First-principles data

We ran PBEsol+DMFT at 600 K with a fixed double counting, paramagnetic on antiperovskite Fe$_4$N (double counting: fixed, kelvin: 600) and found that its band gap of the paramagnetic state from DMFT is 0.0 eV, its max. long-lived local moment m$_z$ (DMFT, PM phase) is 2.7 μ_B and its maximum root-mean-square z component of the instantaneous local moment in DMFT is 2.90 μ_B.
We ran PBEsol+DMFT at 600 K with a fixed double counting, paramagnetic on Sc$_2$FeH$_2$ (I4/mmm, tetragonal) (double counting: fixed, kelvin: 600) and found that its band gap of the paramagnetic state from DMFT is 0.0 eV, its mass renormalisation factor within DMFT is 2.2, its DMFT Sommerfeld coefficient per mole of formula units is 28.4 mJ/(mol K²), its max. long-lived local moment m$_z$ (DMFT, PM phase) is 1.4 μ_B and its maximum root-mean-square z component of the instantaneous local moment in DMFT is 2.13 μ_B.
When Co$_3$RhN (Pm$\bar{3}$m, cubic) (double counting: fixed, kelvin: 600) is calculated with PBEsol+DMFT at 600 K with a fixed double counting, paramagnetic, the band gap of the paramagnetic state from DMFT is 0.0 eV, the mass renormalisation factor within DMFT is 2.1, the DMFT Sommerfeld coefficient per mole of formula units is 60.4 mJ/(mol K²), the max. long-lived local moment m$_z$ (DMFT, PM phase) is 0.8 μ_B and the maximum root-mean-square z component of the instantaneous local moment in DMFT is 1.64 μ_B.
We ran PBEsol+DMFT at 600 K, paramagnetic on Mn2O3 (R-3) (double counting: following, kelvin: 600) (remark: probably too wide) and found that its band gap of the paramagnetic state from DMFT is 2.5 eV. In the lab, Mn2O3 (ζ, perovskite, P-1) shows a band gap of 0.45 eV (direct).
We ran PBEsol+DMFT at 600 K, paramagnetic on ZnFe6O7 (R-3) (double counting: following, kelvin: 600) and found that its band gap of the paramagnetic state from DMFT is 2.0 eV, its max. long-lived local moment m$_z$ (DMFT, PM phase) is 3.9 μ_B and its maximum root-mean-square z component of the instantaneous local moment in DMFT is 3.87 μ_B.
When ScCr$_2$Ga (Fm$\bar{3}$m, cubic) (double counting: following, kelvin: 600) is calculated with PBEsol+DMFT at 600 K, paramagnetic, the band gap of the paramagnetic state from DMFT is 0.0 eV, the max. long-lived local moment m$_z$ (DMFT, PM phase) is 3.6 μ_B and the maximum root-mean-square z component of the instantaneous local moment in DMFT is 3.81 μ_B.
We ran PBEsol+DMFT at 600 K, paramagnetic on Ti$_2$O$_3$F (P4/mmm, tetragonal) (double counting: following, kelvin: 600) and found that its band gap of the paramagnetic state from DMFT is 0.0 eV, its mass renormalisation factor within DMFT is 1.2, its DMFT Sommerfeld coefficient per mole of formula units is 3.7 mJ/(mol K²), its max. long-lived local moment m$_z$ (DMFT, PM phase) is 0.1 μ_B and its maximum root-mean-square z component of the instantaneous local moment in DMFT is 1.24 μ_B.
When FeN (F$\bar{4}$3m, cubic) (double counting: following, kelvin: 600) is calculated with PBEsol+DMFT at 600 K, paramagnetic, the band gap of the paramagnetic state from DMFT is 0.8 eV, the max. long-lived local moment m$_z$ (DMFT, PM phase) is 4.2 μ_B and the maximum root-mean-square z component of the instantaneous local moment in DMFT is 4.23 μ_B.
We ran PBEsol+DMFT at 600 K, paramagnetic on KMn$_2$PSe (I4mm, tetragonal) (double counting: following, kelvin: 600) and found that its band gap of the paramagnetic state from DMFT is 1.5 eV, its max. long-lived local moment m$_z$ (DMFT, PM phase) is 4.6 μ_B and its maximum root-mean-square z component of the instantaneous local moment in DMFT is 4.62 μ_B.